First-principles data

r2SCAN meta-GGA gives Cd diffusing by the vacancy mechanism in vanadium aluminium carbide (P6₃/mmc, no. 194) (occupying the Al lattice site, associated with a missing Al atom) a magnetic moment of Cd in the lowest-energy state of 0 μ_B, a relaxation volume in the lowest-energy state of 4.5 Å3, a shortest Cd-V distance in the lowest-energy state of 2.73 angstrom and a shortest Cd-Al distance in the lowest-energy state of 2.82 angstrom.